[r2SCAN+rVV10] hydroxylated (101) face of α-cristobalite SiO2 with 4.9 OH nm⁻² present as single silanols, band of the Si-O stretch of OH bonded to Ru and Si (one mode per cell) at the reacting site after the step O-H* + Ru(EtCp)(dmpd) → O-Ru(EtCp)* + Hdmpd (dmpd = 2,4-dimethylpentadienyl), 1.6 nm² cell (remark: such values missed their lab check in r2SCAN+rVV10; the product may have lower forms): harmonic wavenumber = 855 cm-1, harmonic wavenumber with D in place of H = 854 cm-1